First-principles data

AlBiBaS4 (space group No. 11)
functional: r²SCAN+rVV10
conduction-band effective mass: 0.86 m_0

VMg3Rb4F12 (space group No. 229)
functional: r²SCAN+U
conduction-band effective mass: 0.48 m_0

CrV2S6 (space group P2/c)
functional: r²SCAN+rVV10
conduction-band effective mass: 1.60 m_0

PdBi2SrO6 (space group No. 146)
functional: r2SCAN
conduction-band effective mass: 1.40 m_0

PtCd2O4 (space group No. 55)
functional: r2SCAN
conduction-band effective mass: 0.29 m_0

C12H14I2N2 (space group No. 14)
functional: r²SCAN+rVV10
conduction-band effective mass: 8.60 m_0

VNa6Br6Cl2 (space group No. 225)
functional: r²SCAN+U+rVV10
conduction-band effective mass: 2.40 m_0

Al4GeO8 (space group No. 12)
functional: r2SCAN
conduction-band effective mass: 0.44 m_0

CrTbTeO6 (space group No. 163)
functional: r²SCAN+U
conduction-band effective mass: 0.94 m_0

GaPO4 (space group No. 4)
functional: r2SCAN
conduction-band effective mass: 0.55 m_0

Lu2HoN3 (space group No. 164)
functional: r2SCAN
conduction-band effective mass: 0.18 m_0

Ba3In2(PO4)4 (space group P21/c)
functional: r2SCAN
conduction-band effective mass: 0.53 m_0